Calculated properties

the gas-phase dissociation BMe2(OSiMe3) → BMe2 + OSiMe3 was studied in r²SCAN-D4//ωB97X-D3(BJ) (remark: not checked against measurements), where its bond dissociation energy (BDE) at 0 K equals 6.07 eV.
the gas-phase dissociation Ni(C2Me2)(CO)2 → Ni(CO)2 + MeC≡CMe (C2Me2: 2-butyne) was studied in ωB97M-V//ωB97X-D3(BJ) (remark: not checked against measurements), where its bond dissociation energy (BDE) at 0 K equals 1.49 eV.
the gas-phase dissociation nPrNH2 → CH3CH2CH2NH + H (parent molecule: propylamine) was studied in ωB97M-V//ωB97X-D3(BJ) (remark: not checked against measurements), where its bond dissociation energy (BDE) at 0 K equals 4.17 eV.
CuCl(OH) → Cu(OH) + Cl (gas phase) was studied in ωB97M-V//ωB97X-D3(BJ) (remark: not checked against measurements; the double hybrid and the other functionals disagree), where its bond dissociation energy (BDE) at 0 K equals 3.10 eV.
the gas-phase dissociation Mo(NtBu)(NMe2)2 → Mo(NMe2)2 + NtBu was studied in PBE0-D3(BJ)//ωB97X-D3(BJ) (remark: not checked against measurements; a ground state's spin is unsure), where its bond dissociation energy (BDE) at 0 K equals 4.34 eV.
Within B2GP-PLYP-D3(BJ)//ωB97X-D3(BJ), HfCl3(NSi2H6) → HfCl3 + NSi2H6 (gas phase) (remark: not checked against measurements) is found to have a bond dissociation energy (BDE) at 0 K of 5.24 eV.
SO2Cl2 → SOCl2 + O (gas phase) was studied in PBE0-D3(BJ)//ωB97X-D3(BJ) (remark: not checked against measurements), where its bond dissociation energy (BDE) at 0 K equals 3.98 eV.
Within r²SCAN-D4//ωB97X-D3(BJ), TeH(SH) → TeH + SH (gas phase) (remark: not checked against measurements) is found to have a bond dissociation energy (BDE) at 0 K of 2.09 eV.